Calculated properties

Formula & Case & Method & Remark & Diffusion barrier for 10 Å of travel starting at the global-minimum site [eV] \\
\hline
Co_i in amorphous MgSiO$_3$ & charge: 0, configurational average over supercells & PBEsol on r²SCAN geometries & not checked against measurements; a learned potential made the glass & 1.36 \\
borosilicate glass with four B for every 15 Si, containing one interstitial Ni atom & charge: +1, configurational average over supercells & r²SCAN+rVV10 on r²SCAN geometries & not checked against measurements; the glass is a bond-switching model & 0.78 \\
Mo_i in amorphous ZrSiO$_4$ & charge: +2, configurational average over supercells & r²SCAN+rVV10 on r²SCAN geometries & not checked against measurements; a learned potential made the glass & 2.49 \\
Sn_i in amorphous InGaZnO$_4$ & charge: +4, configurational average over supercells & PBEsol on r²SCAN geometries & not checked against measurements; a learned potential made the glass; a lower path may be missing & 3.03 \\
W_i in amorphous Si$_4$O$_5$N$_2$ & charge: 0, configurational average over supercells & r²SCAN+rVV10 on r²SCAN geometries & not checked against measurements; a learned potential made the glass; an electronic state is unsure & 4.11 \\
Rh_i in amorphous CaMgSi$_2$O$_6$ & charge: 0, configurational average over supercells & PBEsol on r²SCAN geometries & not checked against measurements; a learned potential made the glass; a lower path may be missing & 1.81 \\
added Ni atom in hydrogenated amorphous silicon carbide with 42% H (SiC:H) & charge: 0, configurational average over supercells & r²SCAN & not checked against measurements; the glass is a bond-switching model & 1.95 \\
an extra Mo atom in amorphous Ta3N5 & charge +6, mean over cells & r²SCAN & not checked against measurements; a learned potential made the glass; a lower path may be missing & 5.47 \\
interstitial germanium impurity in amorphous hydrogenated silicon-rich nitride (SiN:H, 13% H) & charge: 0, configurational average over supercells & PBEsol on r²SCAN geometries & not checked against measurements; the glass is a bond-switching model & 3.04 \\
Fe_i in amorphous Al$_2$O$_3$ & charge: +2, configurational average over supercells & PBEsol on r²SCAN geometries & not checked against measurements; a learned potential made the glass; the glass settles at the lowest site, which raises the barrier & 2.54 \\
single Rh impurity atom in H-free SiOC glass with 9% C & charge: +1, configurational average over supercells & HSE06 on r²SCAN geometries & not checked against measurements; the glass is a bond-switching model; an electronic state is unsure & 1.84 \\